formula & space group & system & functional & remark & result \\
\hline
isolated ZnO(10$\bar{1}$0) slab of 6 cation planes built from the P6_3mc wurtzite phase & - & 2×1 cell, bare, 1 Ga on Zn sites and 1 N on O sites per 34 Å² cell, dopants in the second cation layer & PBEsol on r²SCAN+rVV10 geometries & not checked against measurements & solution energy (taking up β-Ga2O3 and NH3 and giving off wurtzite ZnO and H2O) 1.116 eV per Ga; change on doping in the vacuum-level step (face near the dopants minus far face) -0.14 eV \\
CdTe & - & Pb$_{Cd}$ & HSE06 & spin-orbit coupling matters here, and is left out; a charge may not be stable & transition level above valence band (+2/+1) 0.07 eV; transition level below conduction band (+2/+1) 1.51 eV \\
hexagonal BN & - & O$_{N}$-H$_{i}$ pair, at the measured lattice, charge +1, Cs symmetry, atom: the defect's H, with 1 B as neighbours & r2SCAN & - & single-atom (Einstein) wavenumber (stiffest axis, with all other atoms held) 1603 cm-1; single-atom (Einstein) wavenumber (middle axis, with all other atoms held) 913 cm-1; single-atom (Einstein) wavenumber (softest axis, with all other atoms held) 792 cm-1 \\
β-Si3N4 & P63/m & Pd on Si's site, charge -1, spin 3/2, about Cs symmetry, nucleus: Si with 4 N at 1.68 to 1.74 Å, 3.09 Å from the atom with the most spin & DD-PBE0 on HSE06 geometries & the ground state is unsure; the isotropic part lacks core polarization & isotropic ²⁹Si hyperfine coupling a 2.16 MHz; axial ²⁹Si hyperfine coupling b (A∥ = a + 2b) -0.43 MHz \\
luzonite Ga$_{3}$AlAs$_{4}$ & - & Sn$_{As}$, ordered alloy, under the most favorable growth conditions for the defect, Δμ_Sn = 0 eV and Δμ_As = -0.9 eV relative to the elemental phases & r²SCAN with HSE06 band edges & not checked against measurements & formation energy with Fermi level at valence band top (charge +1) 1.29 eV; formation energy with Fermi level at valence band top (charge 0) 1.40 eV; formation energy with Fermi level at valence band top (charge -1) 1.83 eV; formation energy with Fermi level in mid gap 0.99 eV \\
Al[CH3C(NCH3)2](CH$_{3}$) adsorbed at the Al-terminated (10$\bar{1}$1) facet of Ni$_{2}$Al$_{3}$ & - & Me-amd: N,N'-dimethylacetamidinate & r²SCAN+rVV10//rev-vdW-DF2 & the same calculation in rev-vdW-DF2 missed its lab check & formation energy (against Al(s), CH4(g), NH3(g) and H2(g)) 2.32 eV \\
Si$_{0.5}$Ge$_{0.5}$(100)-(2×1):H (one H per dimer atom) & - & etch step H(g) → H (on the site's neighbour Si), with none of the surface's bonds parted (the first reaction of H• near the Si-Si back bond of (*Si)2SiH2; once the site has reacted with 1 H2), near the site: one Si that starts bonded to Si at 2.35, Si at 2.36, Si at 2.39 and Ge at 2.41 Å, 1.22 nm² cell & rev-vdW-DF2//r²SCAN+rVV10 & not checked against measurements; one random arrangement of the alloy & reaction energy (from the separated reactants to the product) -0.94 eV \\
As2Se3 & C2/m & Au on As's site, on the 4i site with 3 Se neighbours at a mean 2.47 Å & DD-RSH-CAM & a lower state may be missing; a charge may not be stable; a further charge may be stable; this method missed its lab check & highest stable charge 2 e \\
hydroxylated rutile SnO2(110), with 4.7 terminal OH and 4.7 bridging OH per nm² & - & reaction O-H* + Si2Cl6 → O-Si(SiCl3)Cl2* + HCl (first ligand exchange; SiCl3 = trichlorosilyl), 1.29 nm² cell & RPBE//r²SCAN+rVV10 & not checked against measurements; sensitive to the slab's thickness & adsorption energy before reaction (negative if bound) 0.47 eV; reaction energy (from the separated reactants to the separated products) 0.52 eV; reaction energy (from the separated reactants to the separated products, at the best site found) 0.35 eV; reaction energy (from the separated reactants to the adsorbed products, before desorption) 0.86 eV; desorption energy of the gaseous product -0.34 eV \\
single N atom adsorbed on Ir(111) with 1.9 preadsorbed hexafluoroacetylacetonate ligands per nm² & - & 1.61 nm² cell, hfac: hexafluoroacetylacetonate & rev-vdW-DF2 & this method missed its lab check on clean surfaces & formation energy (against NH3(g) and H2(g)) 0.59 eV \\
monoclinic ZrO$_{2}$ & P2$_{1}$/c & Co$_{Zr}$, charge -1, spin 2, about C1 symmetry, nucleus: O with 3 Zr at 2.12 to 2.25 Å and 1 Co at 2.30 Å, 2.3 Å from the atom with the most spin & r²SCAN on HSE06 geometries & in a test radical the isotropic part was over 25% off the all-electron value & isotropic ¹⁷O hyperfine coupling a -8.60 MHz; axial ¹⁷O hyperfine coupling b (A∥ = a + 2b) -2.76 MHz \\
gaseous CrBr & - & name: chromium monobromide & binary-encounter-Bethe (BEB) theory on G0W0 levels//ωB97X-D3(BJ) & not checked against measurements & electron-impact ionization rate coefficient (Maxwellian electrons, kT = 2 eV) 6.7e-16 m³/s; electron-impact ionization rate coefficient (Maxwellian electrons, kT = 3 eV) 4.2e-15 m³/s; electron-impact ionization rate coefficient (Maxwellian electrons, kT = 5 eV) 2.1e-14 m³/s; electron-impact ionization rate coefficient (Maxwellian electrons, kT = 10 eV) 8.5e-14 m³/s \\
reaction AlH3(N(CH3)3)* → AlH2(N(CH3)3)* + H* on Al/Ni-terminated NiAl(110) precovered with 3.2 PF3 per nm² & - & lateral cell area: 0.94 nm² & r²SCAN+rVV10//rev-vdW-DF2 & the same calculation in rev-vdW-DF2 missed its lab check on clean surfaces' barriers & activation barrier from the adsorbed reactant 0.01 eV; energy of the transition state relative to the gas-phase reactant -2.45 eV; energy of the transition state less that on the clean surface, both relative to the gas -0.20 eV \\
Si_W at the (103)[010] symmetric tilt grain boundary in C11b WSi$_{2}$ & - & areal concentration: one antisite defect in every 1.00 nm² & r2SCAN & not checked against measurements & free-surface segregation energy from a substitutional site in bulk WSi2 (negative if bound) (antisite atom at its most stable site on either fracture surface) -4.94 eV \\
RuTi & Pm-3m & Cl migration by the interstitial mechanism, under 1 bar of Cl2, as if the solution stayed dilute and no compound formed & r²SCAN + harmonic transition-state theory & not checked against measurements & log10 of the permeability in atoms/(m s) (100 °C) -68.5; log10 of the permeability in atoms/(m s) (400 °C) -30.1; log10 of the permeability in atoms/(m s) (800 °C) -12.3 \\
TS of the protolysis SiHI(CH$_{3}$)$_{2}$(g) + HI(g) → SiHI$_{2}$CH$_{3}$(g) + CH$_{4}$(g) & - & via the spin-singlet route & ωB97X-D3(BJ) & - & magnitude of the imaginary frequency 252 cm-1; Si-H distance (additional bond between the two reactants) 1.80 Å; Si-H Mayer bond order (additional bond between the two reactants) 0.20; total Hirshfeld charge on the first reactant's atoms 0.29 e \\
TiCpCl2 adsorbed on Si/Ti-terminated Ti5Si3(0001) & - & - & optB88-vdW//rev-vdW-DF2 & the same calculation in rev-vdW-DF2 missed its lab check; the program warned about an electronic state; an adsorbate's ring lies on the surface, and has nearly left its metal & formation energy (against Ti(s), CH4(g), HCl(g) and H2(g)) -1.25 eV \\
aqueous TaO(OH)$_{2}$-OTaO(OH)$_{2}$ + H$_{3}$PO$_{4}$ reaction (Ta–O cleavage, Ta$_{2}$O$_{5}$ cluster model) & - & explicit solvation by 2 further H2O, 1 mol dm⁻³ etchant, mechanism in which the metal first coordinates the new ligand & PBE0-D3(BJ)/SMD//B3LYP-D4 & this method missed its lab check; a lower path may exist; the metal has fewer neighbors than in many solids, so may react far more easily than its film; the metal may hold too few waters; ωB97M-V's barriers on metals are below measured ones; forms with a further bridge, which can be much lower, were left out & Gibbs energy barrier at 25 °C (largest rise from the reactants or any minimum reached first) 64.3 kJ/mol; log10 of the Eyring rate per bond in s⁻¹ (25 °C, 1 mol/L of etchant) 1.5 \\
amorphous In-Ga-O with In:Ga = 1:5 & - & Ga atom (bonded to 4 O at 1.81 to 1.91 Å), pristine, quenched model 8 & r2SCAN & such values missed their lab check; a learned potential made the glass & quadrupole coupling C_Q of ⁷¹Ga -15.3 MHz; field-gradient asymmetry η 0.89 \\
W(110)/a-Al$_{2}$O$_{3}$/W(110) MIM structure with 6.2 added oxygen atoms per nm² & - & added N atom (bonded to 1 Al at 1.84 Å and 3 W at 2.04 to 2.13 Å; 1.2 Å outside the electrode's outer plane) at N on O's site (1.2 Å outside the electrode's outer plane) in a stack & r²SCAN ΔSCF & atoms' shifts narrowly missed their lab check; one small model of the interface; the stack has a lower, rebuilt form; the oxide's binding energies are probably too high & core-level N 1s binding energy (from the Fermi level, calibrated to one measured line) 396.73 eV \\
C dangling bond (backed by three Si, a C adatom over a second-layer C) with B in place of the C near the interface of SiO2 on the polar faces of 4H-SiC & - & in a-SiO$_{2}$ 0.4 Å from interface 1, the Si-face 4H-SiC(0001)/a-SiO$_{2}$ interface & HISS & one site in one model; shallow levels aren't counted & stable charge with the Fermi level at the VBM of 4H-SiC 2 e; stable charge with the Fermi level at the CBM of 4H-SiC 0.00 e \\
amorphous multicomponent oxide with In, Ga and Zn cations in a mole ratio of 2:1:1 & - & O atom (bonded to 3 In and 1 Zn; 2.92 Å from the defect) at an O vacancy holding one H (charge -1; as H on metal; the missing O was bonded to 1 In and 2 Ga; nearest metals Ga at 1.9 Å, Ga at 2.0 Å, In at 2.3 Å, In at 3.0 Å and Zn at 3.5 Å) & r2SCAN & not checked against measurements; a learned potential made the glass; it may ionize in a larger cell; metals trap two of the electrons, and in HSE06 such forms are almost never as stable as charge +1; without the cell's charged background, about 0.2 eV higher per unit of positive charge; with the core hole its sign may differ & initial-state O 1s binding-energy shift (relative to its element's mean in the defect-free film) -0.34 eV; initial-state O 1s binding-energy shift (relative to the same atom without the defect) -0.01 eV \\
acid-promoted Al-O bond hydrolysis of Al(OH)$_{2}$(H$_{2}$O)-OSi(OH)$_{3}$ by H$_{3}$O⁺ in aqueous solution (cluster model of Al silicate) & - & reactants plus 3 explicit H2O, etchant conc. 1 M, hydrolysis route & ωB97M-V/C-PCM//B3LYP-D4 & this method missed its lab check; the change with temperature is unreliable; the metal has fewer neighbors than in many solids, so may react far more easily than its film; the metal may hold too few waters; ωB97M-V's barriers on metals are below measured ones; forms with a further bridge, which can be much lower, were left out & log10 of the Eyring rate per bond in s⁻¹ (80 °C, 1 mol/L of etchant) 4.6; log10 of the Eyring rate per bond in s⁻¹ (160 °C, 1 mol/L of etchant) 6.2 \\
cubic W & Pm$\bar{3}$n & diffusion of interstitial Be & RPBE on r²SCAN geometries & not checked against measurements & solution energy at the highest saddle (against bulk Be) 3.77 eV \\
gaseous AlCpCl2 & - & name: dichloro(cyclopentadienyl)aluminium & binary-encounter-Bethe (BEB) theory on G0W0 levels//ωB97X-D3(BJ) & not checked against measurements & total electron-impact ionization cross section at 10 eV 0.0578 Å²; total electron-impact ionization cross section at 12 eV 0.829 Å²; total electron-impact ionization cross section at 15 eV 3.38 Å²; total electron-impact ionization cross section at 20 eV 8.23 Å²; total electron-impact ionization cross section at 30 eV 15.0 Å²; total electron-impact ionization cross section at 50 eV 20.2 Å² \\
gas-phase protolysis MoCp2Cl2 + HCOOH → Mo(HCOO)CpCl2 + CpH & - & - & transition-state theory with Eckart tunneling on ωB97M-V//ωB97X-D3(BJ) & this method missed its lab check on rates; needs a change of spin, so may be far slower; another path, which needs no crossing of spins, may set the rate & log10 of the reaction probability per collision (100 °C, triplet path, high-pressure limit) -21.5; log10 of the reaction probability per collision (200 °C, triplet path, high-pressure limit) -18.2; log10 of the reaction probability per collision (300 °C, triplet path, high-pressure limit) -15.9; log10 of the reaction probability per collision (400 °C, triplet path, high-pressure limit) -14.3 \\
abstraction reaction Ni(TMEDA)Cl$_{2}$ + F -> Ni(CH$_{3}$N(CH$_{3}$)CH$_{2}$CHN(CH$_{3}$)CH$_{3}$)Cl$_{2}$ + HF (gas phase) & - & tmeda: tetramethylethylenediamine & ωB97X-D3(BJ) & spin-contaminated & reaction entropy at 298 K and 1 bar 33.3 J/(mol K); zero-point contribution to the reaction enthalpy -12.1 kJ/mol \\
GaAs & F-43m & As vacancy at the As core of the perfect 60° dislocation, Burgers vector 1/2⟨110⟩, line along ⟨110⟩, glide plane (111), core structure: glide set, with a 5/7 ring and a single period, one defect per 16.0 Å of line & HSE06 on r²SCAN geometries & not checked against measurements & most stable charge state (at the core, Fermi level at mid-gap) -1 e; most stable charge state (in the bulk, Fermi level at mid-gap) 1 e; transition level above the bulk valence band (+3/+1, in the bulk) 0.08 eV; transition level above the bulk valence band (+1/-1, in the bulk) 0.80 eV; transition level above the bulk valence band (-1/-3, in the bulk) 1.13 eV \\
o-Hf$_{0.5}$Zr$_{0.5}$O$_{2}$(100) on a-SiO$_{2}$ & - & Zr atom (bonded to 6 O at 2.02 to 2.32 Å; 2.2 Å from the defect's centre; 6.3 Å into the orthorhombic Hf0.5Zr0.5O2 from the interface) at an O vacancy (charge 0; 4.5 Å into the orthorhombic Hf0.5Zr0.5O2 from the interface) in a stack & HSE06 ΔSCF & atoms' shifts narrowly missed their lab check; one small model of the interface; the alloy is an ordered stand-in & core-level Zr 3d binding-energy shift (relative to the same atom without the defect) -1.00 eV \\
Ir_i in amorphous Ta$_{2}$O$_{5}$ & - & midgap Fermi level & r2SCAN & not checked against measurements; a learned potential made the glass & most stable charge state 3 e \\
Sc in place of one Rh atom 1.2 Å below the Rh(110) surface & - & - & rev-vdW-DF2 & - & height of Sc above the clean surface's top atoms -1.03 Å; displacement of Sc from the lattice site 0.17 Å; distance from Sc to the nearest Rh 2.64 Å; Bader charge of Sc 1.44 e; largest displacement of a host atom 0.11 Å \\
diffusion of the pair of substitutional S and a vacancy on Si sites along the Σ11 (113)[1-10] symmetric tilt grain boundary in fluorite NiSi2 & - & - & RPBE & not checked against measurements & segregation energy from the same defect in bulk NiSi2 (negative if bound) -1.33 eV \\